Calculated properties

| Formula | Symmetry | System | Functional | Remark | Result |
|---|---|---|---|---|---|
| Zr5Sb4 | P63/mcm | r2SCAN structure | DFT-HSE06 | - | ρλ along the a axis at constant λ 26.9 ×10⁻¹⁶ Ω m²; ρ₀λ product along c (constant mean free path approximation) 12.6 ×10⁻¹⁶ Ω m²; resistivity-mean free path product ρλ in the constant-λ approximation (from the orientationally averaged conductivity) 19.5 ×10⁻¹⁶ Ω m² |
| AlMeCl2 adsorbed on bare TiN(100) | - | coverage 0.86 per nm², intact | r2SCAN+rVV10 | this method missed its lab check; counts from the monomer, though the vapour can be largely dimers | adsorption energy (negative if bound) -2.72 eV |
| gas-phase ion-pair formation e⁻ + TeH(NMe2) → Te(NMe2)⁺ + H⁻ + e⁻ | - | - | r2SCAN-D4//ωB97X-D3(BJ) | not checked against measurements | thermochemical onset at 0 K 9.18 eV |
| amorphous Ta2O5 with 4.7 OH/nm² | - | reaction O-[C5H13O2Si]* + HfCl4 → O-HfCl3* + [C5H13O2Si]Cl at a full inhibitor layer of trimethoxy(propyl)silane (bound by Si(nPr)(OMe)3 + H* → SiC5H13O2* + CH4O; 1.6 per nm²), 1.27 nm² cell, gas at 10 Pa | transition-state theory on r2SCAN+rVV10 | not checked against measurements; one patch of a glass that a learned potential made; the slab has a lower form; with estimated vibrations | log10 of the first-order pre-exponential factor for reaction of the adsorbed species in s⁻¹ at 250 °C 13.1; log10 of the first-order rate constant for reaction of the adsorbed species, in s⁻¹, at 250 °C -4.8 |
| TaPd2 | Immm | (101) top surface, current along [010], single crystal with fully diffuse surfaces | r2SCAN + a Boltzmann size-effect model | not checked against measurements; its bulk resistivity comes from a calculation that missed its lab check | ρ_film (5 nm, 295 K) 21.5 μΩ·cm; ρ_film (10 nm, 295 K) 17.1 μΩ·cm; ρ_film (20 nm, 295 K) 14.7 μΩ·cm |
| methylated amorphous SiO2 with 2.8 × 10¹⁴ Si-CH3/cm² and 1.4 × 10¹⁴ OH/cm² (SiOCH model) | - | reaction O-H* + CoCp2 → O-Co(C5H5)* + CpH (CoCp2 = bis(cyclopentadienyl)cobalt) at a full inhibitor layer of bis(dimethylamino)dimethylsilane (bound by SiMe2(NMe2)2 + H* → SiC4H12N* + C2H7N; 0.7 per nm²), 1.45 nm² cell | HSE06-D3(BJ)//r2SCAN+rVV10 | not checked against measurements; from a constrained structure, not a true saddle; one patch of a glass that a learned potential made; the slab may have a lower form | apparent barrier (transition state vs. separated reactants) 1.13 eV; reaction barrier from the adsorbed state 1.81 eV; increase in TS energy caused by the inhibitor, relative to the uninhibited surface, each at its best site 0.77 eV |
| AlN | P63mc | recoiling N atom, wurtzite structure, bonded to 4 Al, 192-atom cell at 0 K, kicked along [0.19 0.81 -1 0.17], 14° from pointing at a bonded neighbour, on a line that passes 0.4 Å from the Al atom 1.8 Å ahead, one trajectory after a recoil of 61.6 eV | r2SCAN molecular dynamics | - | recoil atom displacement after 292.14 fs 3.98 Å |
| bilayer of H-WSTe (S-W-Te from the bottom) on MoSe2 with its upper layer shifted 7/12 of the cell's long diagonal from AbA AbA stacking | - | sites lettered from the bottom, anions in capitals, strained to a common lattice, AbA BcB is at 1/3 | r2SCAN+rVV10 | not checked against measurements | E − E(AbA BcB) 13.25 meV per unit cell; d_int (distance between the layers' facing atomic planes) 3.213 Å; change in electrostatic potential from the bottom vacuum to the top vacuum 1475.3 mV |
| LuSi | Cmcm | jump of one host Lu atom into a neighboring Lu vacancy, 3.58 Å jump with fractional vector -0.5, 0.22, -0.5 | LAK + a wind-force scattering model | the same calculation in r2SCAN missed its lab check; its sign is often wrong in transition metals | electron-wind coefficient K = Z*_wind ρ for current along the jump (negative for a push along the electron flow) -177 μΩ·cm |
| vanadium nitride | P-6m2 | H diffusing interstitially, no tunneling, in the fastest direction, along [001] | r2SCAN + harmonic transition-state theory | not checked against measurements | log₁₀ D (D in m²/s) at 100 °C -17.1; log₁₀ D (D in m²/s) at 400 °C -11.8; log₁₀ D (D in m²/s) at 800 °C -9.4; activation energy for diffusion from the Arrhenius slope at 400 °C 0.88 eV; log10 D_0 (D_0 in m²/s, T = 400 °C) -5.2 |
| gas-phase dissociative electron attachment e⁻ + BH2Et → BHEt⁻ + H | - | - | PBE0-D3(BJ)//ωB97X-D3(BJ) | not checked against measurements; a ground state's spin is unsure | thermochemical onset at 0 K 4.23 eV |
| gaseous SnMe(vinyl) | - | name: methyl(vinyl)tin | ωB97M-V//ωB97X-D3(BJ) | not checked against measurements | first vertical ionization energy 8.04 eV; adiabatic ionization potential 7.69 eV; EA_vert 0.73 eV; electron affinity E(optimized neutral) − E(optimized anion) 0.86 eV; first VDE of the corresponding monoanion 0.90 eV |
| the transition state for diffusion of H into the Al/Rh-terminated RhAl(110) surface | - | 1.3 H atoms/nm², between its most stable site on the surface and that up to 2.15 Å deep | rev-vdW-DF2 | - | largest atomic displacement in the host lattice 0.27 Å; elastic energy of the host crystal 0.33 eV |
| wurtzite AlN co-doped with Zn (16.7% of cation sites) and Ti (16.7% of cation sites) | - | (0001) film at +3% biaxial strain, one quasi-random Al32Zn8Ti8N48 cell | r2SCAN+rVV10 | not checked against measurements | open-circuit longitudinal sound velocity along the c axis 8.35 km/s |
| the W adatom on Si/W-terminated W5Si3-type W5Si3(101) | - | ideal cut | DFT-PBEsol | the same calculation in r2SCAN missed its lab check on pure metals' adatoms; its lowest form is W on Si's site plus Si adatom; a lower path may exist; another, rearranged cut of this plane is lower; this ideal face wouldn't be stable in equilibrium; the path runs obliquely to this direction | migration energy along [-1-11] 2.01 eV; total activation energy of diffusion (E_form + E_mig) in the [-1-11] direction, stoichiometric crystal at 300 °C 2.88 eV; migration barrier along [-1-11] relative to the lowest metastable state on the path 1.91 eV; saddle-point energy for hopping along [-1-11], referenced to the unreconstructed defect 1.91 eV; hopping barrier across [-1-11] 2.01 eV; sum of formation and migration energies for diffusion across [-1-11], stoichiometric composition at 300 °C 2.88 eV |
| W | Im-3m | interstitial F | DFT-r2SCAN | - | relaxation volume in a 216-site supercell 11.6 Å^3; nearest defect atom–W distance 2.02 Å; Bader charge of the F defect atom -0.84 e |
| hydroxylated m-HfO2(-111) with terminal and bridging OH coverages of 2.3 and 2.3 nm⁻² | - | adsorbed product of the step OH* + MeSO3H → O3SMe* + H2O, coverage 0.76 per nm² | r2SCAN on r2SCAN+rVV10 geometries | the product may have lower forms | ΔE_vac relative to the adsorbate-free surface -0.48 eV |
| amorphous Al2O3 with 7.2 OH/nm² | - | MoF6 adsorbed on a full inhibitor layer of bis(dimethylamino)dimethylsilane (bound by SiMe2(NMe2)2 + H* → SiC4H12N* + C2H7N; 1.8 per nm²), less one molecule per cell,, 1.11 nm² cell | r2SCAN+rVV10 | one patch of a glass that a learned potential made; the slab has a lower form | nearest-neighbor distance from the molecule's F to surface H 2.00 Å; nearest-neighbor distance from the molecule's Mo to surface O 2.11 Å; height of the precursor Mo atom above the topmost heavy atom of the undisturbed layer -1.6 Å; Bader charge of the adsorbate -0.36 e |
| isolated neutral Ti–Kr atom pair | - | lowest electronic state found, head-on collision, by centre-of-mass energy | scalar-relativistic CCSD(T) | not checked against measurements | classical turning point at 1000 eV 0.554 Å |
| Cl-passivated Si(001)-(2×1) with −1.5% biaxial in-plane strain | - | reaction H(g) + Cl* → HCl(g) (abstraction by a radical) at a surface Si atom, 2.29 nm² cell | r2SCAN+rVV10 | - | transition-state interatomic distance of the H–Cl bond made in the reaction 1.68 Å; d(Si–Cl) at the TS (bond cleaved) 2.20 Å; lower bound on the magnitude of the imaginary frequency at the transition state 697 cm^-1 |
| HfCl4/freestanding 1L-MoS2 with V_S in the top S plane at a concentration of 1 per 16 sites of that plane | - | coverage 0.72 per nm², intact | RPBE-D3//r2SCAN+rVV10 | not checked against measurements | adsorption energy (negative if bound) -0.57 eV |
| gallium phosphide | - | B(Ga), with the pure elements as reservoirs | rev-vdW-DF2 with HSE06 band edges | not checked against measurements | defect formation energy E^f for a mid-gap Fermi level 1.01 eV; equilibrium charge state for a mid-gap Fermi level 0.00 e |
| H2 adsorbed on the (111) face of NiSi terminated by both nickel and silicon and already bearing 2.6 silicon adatoms per square nanometer | - | 1.16 nm² cell | rev-vdW-DF2 | this method missed its lab check on clean surfaces | adsorption energy E_ads (negative = bound) -0.06 eV; shift in adsorption energy vs. the clean surface (positive if weaker) 0.01 eV |
| gallium nitride | - | Fe(i), with the pure elements as reservoirs | r2SCAN with HSE06 band edges | a lower state may be missing; not checked against measurements | defect formation energy E^f for a mid-gap Fermi level 4.74 eV; equilibrium charge state for a mid-gap Fermi level 2 e |